Computed values

Ga3AlO6 (Cm), +3% biaxial strain in the (001) plane / DFT-PBEsol / E_strain 17.94 meV atom⁻¹ / mean in-plane stress (negative in compression) 9.888 GPa